zinc telluride (ZnTe) [P-3m1] was studied in r2SCAN+rVV10 shifted to the HSE06 gap, where its refractive index at long wavelengths equals 2.76, its electronic permittivity equals 7.59, its refractive index at 589 nm equals 3.03, its birefringence at long wavelengths equals 0.088, its birefringence at 589 nm equals 0.176 and its onset of direct absorption at 1 per μm equals 2.67 eV. When ZnTe (F-43m) is measured, the refractive index is 2.76 (at 1240 nm, 298 K). When ZnTe (sphalerite, F-43m) is measured, the electronic permittivity is 7.28.
LiTiCl4 [P2/m] was studied in r2SCAN+U+rVV10 shifted to the HSE06 gap, where its refractive index at long wavelengths equals 1.87, its electronic permittivity equals 3.49, its refractive index at 589 nm equals 1.92, its birefringence at long wavelengths equals 0.137, its birefringence at 589 nm equals 0.162 and its Abbe number equals 24. Measurements on LiTiCl4 (phase not stated) find a refractive index of 1.945 (single crystal, greatest principal value).
Within r2SCAN+U shifted to the HSE06 gap, K2MnPO3F4 [P2_1/c] is found to have a refractive index at long wavelengths of 1.49, an electronic permittivity of 2.23, a refractive index at 589 nm of 1.51, a birefringence at long wavelengths of 0.046, a birefringence at 589 nm of 0.051 and a Abbe number of 50.
Within r2SCAN+rVV10 shifted to the HSE06 gap, FrKNaBi [P-3m1] is found to have a refractive index at long wavelengths of 2.94, an electronic permittivity of 8.65, a refractive index at 589 nm of 2.91, a birefringence at long wavelengths of 0.206, a birefringence at 589 nm of 0.273 and an onset of direct absorption at 1 per μm of 0.56 eV.
Within r2SCAN shifted to the HSE06 gap, AgAlSeS [Cc] is found to have a refractive index at long wavelengths of 2.35, an electronic permittivity of 5.52, a refractive index at 589 nm of 2.47, a birefringence at long wavelengths of 0.071, a birefringence at 589 nm of 0.078 and an onset of direct absorption at 1 per μm of 2.87 eV.
Within r2SCAN+U shifted to the HSE06 gap, MnP4O12 [P2_1] is found to have a refractive index at long wavelengths of 1.71, an electronic permittivity of 2.94, a refractive index at 589 nm of 1.77, a birefringence at long wavelengths of 0.107, a birefringence at 589 nm of 0.154 and an onset of direct absorption at 1 per μm of 3.13 eV.
cotunnite-type tin(II) chloride was studied in r2SCAN+rVV10 shifted to the HSE06 gap, where its refractive index at long wavelengths equals 2.20, its electronic permittivity equals 4.85, its refractive index at 589 nm equals 2.30, its birefringence at long wavelengths equals 0.093, its birefringence at 589 nm equals 0.104 and its Abbe number equals 18.
technetium(VII) oxide (Tc2O7) [Pbca] was studied in r2SCAN+rVV10 shifted to the HSE06 gap, where its refractive index at long wavelengths equals 2.21, its electronic permittivity equals 4.87, its refractive index at 589 nm equals 2.31, its birefringence at long wavelengths equals 0.105, its birefringence at 589 nm equals 0.120 and its Abbe number equals 16.
chalcopyrite CdSnP2 [I-42d] was studied in r2SCAN+rVV10 shifted to the HSE06 gap, where its refractive index at long wavelengths equals 3.16, its electronic permittivity equals 9.99, its refractive index at 589 nm equals 3.70, its birefringence at long wavelengths equals 0.017, its birefringence at 589 nm equals 0.026 and its onset of direct absorption at 1 per μm equals 1.32 eV. Experimentally, it has a refractive index of 3.1 (chalcopyrite, at 1600 nm) and an electronic permittivity of 10 (chalcopyrite).
BaOsO4I [C2/m] was studied in r2SCAN+rVV10 shifted to the HSE06 gap, where its refractive index at long wavelengths equals 2.13, its electronic permittivity equals 4.55, its refractive index at 589 nm equals 2.42, its birefringence at long wavelengths equals 0.165, its birefringence at 589 nm equals 0.486 and its onset of direct absorption at 1 per μm equals 1.73 eV.
Ca5BC4Cl3 [Cmcm] was studied in r2SCAN shifted to the HSE06 gap, where its refractive index at long wavelengths equals 2.11, its electronic permittivity equals 4.47, its refractive index at 589 nm equals 2.32, its birefringence at long wavelengths equals 0.316, its birefringence at 589 nm equals 0.616 and its onset of direct absorption at 1 per μm equals 2.41 eV.
C14H11GdN2O11 [P-1] was studied in r2SCAN+rVV10 shifted to the HSE06 gap, where its refractive index at long wavelengths equals 1.81, its electronic permittivity equals 3.29, its refractive index at 589 nm equals 1.87, its birefringence at long wavelengths equals 0.407, its birefringence at 589 nm equals 0.470 and its Abbe number equals 17.